rev-vdW-DF2 predicts that I adatom on Ru(0001) precovered with 1.3 ethylbenzene molecules per nm² (1.59 nm² cell, PhEt: ethylbenzene) (remark: this method missed its lab check on clean surfaces) has an adsorbate binding energy (negative = attractive) of -3.54 eV.
rev-vdW-DF2 predicts that Ir(Me-amd)(CO)2 adsorbed on Ir(111) precovered with 7.4 Si per nm² (1.61 nm² cell, Me-amd: N,N'-dimethylacetamidinate) (remark: this method missed its lab check on clean surfaces; the surface itself rearranges) has an adsorbate binding energy (negative = attractive) of -3.02 eV.